First-principles data

## bartelkeite (PbFeGe$_3$O$_7$(OH)$_2$·H$_2$O)
r2SCAN+U results
E$_{form}$: -1.59 eV per atom

## Ca1 Cl6 In2 Mg1 in R$\bar{3}$
r2SCAN+SOC results
magnitude of the valence-band spin splitting: 0.00 meV
valence-band spin-splitting coefficient α: 0.00 eV Å
conduction-band spin splitting: 0.00 meV
spin-splitting parameter α of the conduction band: 0.00 eV Å